Calculated properties

A Zr atom (bonded to 7 O at 1.99 to 2.35 Å; 2.0 Å from the defect's centre; 2.4 Å into the amorphous ZrO2 from the interface) at an O vacancy (charge +2; 4.2 Å into the amorphous ZrO2 from the interface) in a stack of a-ZrO2/a-Al2O3 stack was studied in HSE06 (remark: one small model of the interface; includes a wider rearrangement of the stack; atoms move off their sites), where its q_Zr (IAO, ground state) equals 1.63 e.
A Zr atom (bonded to 6 O at 2.05 to 2.38 Å; 2.1 Å from the defect's centre; 4.9 Å into the amorphous Hf0.5Zr0.5O2 from the other interface) at an O vacancy (charge -2; 5.6 Å into the amorphous Hf0.5Zr0.5O2 from the interface) in a stack of a-Hf0.5Zr0.5O2/a-SiO2 stack was studied in HSE06 (remark: one small model of the interface; includes a wider rearrangement of the stack), where its q_Zr (IAO, ground state) equals 1.25 e.